Computed values

formula; symmetry; functional; electronic part of the relative permittivity (ε_el)
NaBa₄Sb₃O₁₂; Im3̄m; revPBE+D3; 4.35